With HSE06, we obtain for PdAu5Zn4 (Cmmm) (using the PdAu5Cu4 cell parameters) a calculated energy gap of 0.00 eV.
With LDA, we obtain for HfWCSi (R3m) a V/N of 13.7 A^3/atom.
With PBEsol, we obtain for Cs2InH4F (P4/mmm) an enthalpy of formation of -0.62 eV atom⁻¹.
With r²SCAN+rVV10, we obtain for Sc2CoSnGe (C2/m) (remark: doubtful: it includes the strain energy of another functional's geometry) an enthalpy of formation of -0.66 eV atom⁻¹.